With rMS-RPBEl, we obtain for FeZn2Al6 (P-62m, #189) ((0001) plane strained biaxially by +0.5%) a DOS within ~0.2 eV of EF of 0.398 states/eV per atom.